First-principles data

Formula & Symmetry & Theory & Result \\
\hline
Sn2Hf8Sc2N9 & P4/mmm & r²SCAN & bulk modulus B 183 GPa \\
RbGd2AlTa2O10 & P21/c & HSE & calculated Eg^dir 4.98 eV \\